First-principles data

At the PBE+D3(BJ) level, Ba4Se3S [Pm-3m] (remark: doubtful: it includes the strain energy of another functional's geometry) shows a BaS–BaSe mixing energy (Fm-3m endmembers as reference) of 9.543 meV atom⁻¹.